DFT results

[PBE] trigonal NbWMo (P3m1): volume = 16.5 Å³ per atom
[SevenNet-0 (machine-learned potential)] WMoO6, sheet: lowest optical phonon at the zone centre (negative if imaginary) = 50.14 cm⁻¹